Q: What does HSE give for CuMnNpS4 [Imma]?
A: The theoretical band gap in one spin channel is 2.18 eV.

Q: What does HSE give for SrCrCuAs2 [I-4m2]?
A: The theoretical band gap in one spin channel is 1.32 eV.